SrNiO3 (R32), (10-11) surface, no spin; r²SCAN+U+rVV10; surface energy per unit area 1.13 J/m^2
Ca2InN (Cmcm); DFT-PBEsol; ΔE_f -0.76 eV atom⁻¹
AlTa3S6 (No. 182), temperature: 300; Boltzmann equation in r²SCAN (remark: without scattering by electrons); mean phonon thermal conductivity at 300 K calculated with the r2SCAN functional 18.2 W m⁻¹ K⁻¹; smallest principal value of the lattice thermal conductivity tensor at 300 K from the Boltzmann transport equation with r²SCAN 7.34 W m⁻¹ K⁻¹; r2SCAN Boltzmann-transport lattice thermal conductivity anisotropy (highest/lowest direction) at 300 K 3.21
AcMg2Bi2 (P-3m1), (11-21) surface; r²SCAN+rVV10; electron work function 3.47 eV
In3TeS2Cl3 (No. 36); r²SCAN+rVV10; incompressibility 21 GPa
NiPt3Ge4Te4 (R3); r²SCAN+rVV10; calculated band-gap energy 0.00 eV
Gd7ScMo6O30 (No. 148), temperature: 300; r²SCAN+U (remark: without scattering by spins); r2SCAN+U Boltzmann-transport lattice thermal conductivity κ_l along the highest-κ direction at 300 K 1.54 W m⁻¹ K⁻¹; average κ_L at 300 K without isotope scattering (r2SCAN+U, phonon BTE) 1.50 W m⁻¹ K⁻¹; r2SCAN+U phonon thermal conductivity in the a direction at 300 K from Boltzmann transport theory 1.48 W m⁻¹ K⁻¹; lattice thermal conductivity along the b axis at 300 K (BTE, r2SCAN+U) 1.48 W m⁻¹ K⁻¹; c-axis lattice thermal conductivity at 300 K from the Boltzmann transport equation with r2SCAN+U 1.54 W m⁻¹ K⁻¹
BeTe (beryllium telluride) (No. 186), (11-20)-oriented surface; r²SCAN+rVV10; surface energy per unit area 0.56 J/m^2
MoBO3 (No. 15); DFT-HSE06; ΔE_f -2.08 eV atom⁻¹
SnP2S6 (No. 146); DD-r²SCANH with spin-orbit coupling; bandgap difference (lowest direct − fundamental, DD-r2SCANH) 0.19 eV
Zr8B12SeS (No. 187); DFT-r2SCAN; phonon-limited resistivity at 300 K along the most conductive direction (r2SCAN) 8.39 μΩ cm; resistivity ratio of the least conductive to the most conductive direction at the r2SCAN level 1.96; phonon contribution to the resistivity at 77 K (Ziman formula, r2SCAN meta-GGA) 0.62 μΩ cm; temperature coefficient of resistivity (TCR) due to electron-phonon scattering at 300 K, calculated with r2SCAN 0.475 % per K; τ_Drude (300 K, r2SCAN) 39.6 fs; ħω_p (r²SCAN) 3.51 eV
NaSr2Ta3O9 (No. 165); r²SCAN, for the best-conducting or the mean polarisation; lowest plasmon excitation energy (polarization-averaged or polarized along the best-conducting direction) 2.14 eV
Li16Cu5Al11 (No. 115); DFT-r2SCAN; spectral width of the transparent region above the lowest plasmon frequency 0.00 eV; photon-energy span of the hyperbolic band 0.00 eV; chroma C* 37; lightness L* 65; a* (+ red, − green) 36; yellowness (b*) -9
KMg2ScS4 (No. 164), gap: G0W0; G0W0@r²SCAN; calculated G0W0 direct quasiparticle gap 4.50 eV
AuBe2 (Fd-3m), (331) surface; DFT-r2SCAN; surface energy per unit area 1.66 J/m^2
Al3BS6 (No. 7); DFT-r2SCAN; incompressibility 44 GPa
NaScSe (No. 129); r²SCAN+rVV10; ΔE_f -1.17 eV atom⁻¹
InSbSeS2 (No. 156); HSE06+D3 (remark: with a line 96% as strong at 53 cm⁻¹); HSE06 main Raman peak position in the region above 50 cm⁻¹ 297 cm⁻¹
LiAl(CN2)2 (No. 60); B3LYP; static ε_r 11.8
BONH2 (No. 33); DFT-r2SCAN; incompressibility 83 GPa
GaN (gallium nitride) (No. 186); DFT-HSE06; calculated band-gap energy 2.00 eV; vs experiment: GaN (wurtzite, P63mc): band gap 3.5 eV (300 K)
SnBi4Sb4Se (No. 79); r²SCAN+rVV10; mean absorption cross section per unit volume of a small sphere in water at wavelengths from 400 to 700 nm 6.6 μm² per μm³
B2BiAs (No. 115); r²SCAN+rVV10; incompressibility 108 GPa
SnGeO3 (No. 148); a photodiode's simulation (drift-diffusion, with HSE06's gap and AMSET on r²SCAN's bands) (remark: for evenly absorbed light, since the calculation absorbs none); photodiode f_3dB 2.63 GHz; saturation photocurrent per unit area 391.9 A/cm²